[r²SCAN on HSE06 geometries] 4H-SiC (P63mc), As on Si's site next to B on C's site, 4H polytype, charge +1, spin 1/2, on the quasi-cubic site of C and the quasi-cubic site of Si, about C1 symmetry, nucleus: Si with 3 C at 1.88 to 1.89 Å and 1 B at 1.93 Å, 1.93 Å from the atom with the most spin (remark: probably depends on the cell's size): N↑ − N↓ in the atom's Voronoi cell = 0.000 electrons
[DD-PBE0 on HSE06 geometries] monoclinic ZrO2 (P21/c), Ta on Zr's site next to a vacancy of O, charge 0, spin 1/2, on the O site with 4 Zr at a mean 2.21 Å, about C1 symmetry, nucleus: Zr with 7 O at 2.05 to 2.27 Å, 3.42 Å from the atom with the most spin: N↑ − N↓ in the atom's Voronoi cell = 0.009 electrons